DFT results

When the etch step (*N)2(*NH)Zr(NH2) + HF(g) → (*N)2(*NH)ZrF + NH3(g) (HF replacing NH2; Zr in place of the reacting Si atom; the site also has a dative bond to *NH) on β-Si3N4(0001) (NH2: 6.0 nm⁻², NH: 6.0 nm⁻²) (simulation cell of 1.50 nm²) is calculated with r2SCAN+rVV10 (remark: the saddle covers only a later part of the step; the saddle may be that of another motion), the Zr-F distance at the transition state (a bond that the reaction forms) is 2.01 Å, the N-H distance at the transition state (a bond that the reaction forms) is 1.02 Å, the F-H distance at the transition state (a bond that the reaction breaks) is 1.91 Å and the Zr-N distance at the transition state (a bond that the reaction breaks) is 3.39 Å.